Computed values

r²SCAN gives Sc substituting for Y (Sc_Y) in Y₂NiAs₂ (yttrium nickel arsenide) (P6₃/mmc) (substitution level 1/12) a DOS near E_F (about ±0.4 eV) of 0.256 states/eV per atom.